DFT results

We ran DFT (r2SCAN) on Sr3Ni2Ir7 (space group R-3m) and found that its mean atoms-in-molecules (AIM) charge on Sr is 1.35 e, its mean atoms-in-molecules (AIM) charge on Ni is 0.14 e and its mean atoms-in-molecules (AIM) charge on Ir is -0.62 e. When C8H16N2O6Zn (space group P21/c) is calculated with r²SCAN+rVV10 shifted to the HSE06 gap, the refractive index in the long-wavelength limit is 1.63, the high-frequency dielectric constant is 2.64, the n(589 nm) is 1.64, the optical birefringence (λ → ∞) is 0.075, the birefringence value (Δn) at λ = 589 nm is 0.078 and the Abbe's number is 65. We ran DFT (r2SCAN) on V6RuRh (space group No. 65) and found that its V 3d partial density of states at the Fermi level per eV per V atom is 0.76, its Ru 4d partial density of states at the Fermi level per eV per Ru atom is 0.31 and its Rh 4d partial density of states at the Fermi level per eV per Rh atom is 0.40. When MnCl2F (space group No. 12) is calculated with hybrid DFT (HSE06), the calculated minimum vertical gap between the valence and conduction bands is 1.89 eV.